Calculated properties

Crystal; Symmetry; Functional; DMC atomization energy per atom [eV/atom]
Na8As2Te; R-3m; diffusion Monte Carlo on cohesion (with LDA's fixed nodes); 2.25
Ba3AlF9; Pnma; diffusion Monte Carlo on cohesion (with LDA's fixed nodes); 5.42
SbSiTe3; R-3; diffusion Monte Carlo on cohesion (with LDA's fixed nodes); 2.98
Ba2S3; I41md; diffusion Monte Carlo on cohesion (with LDA's fixed nodes); 4.36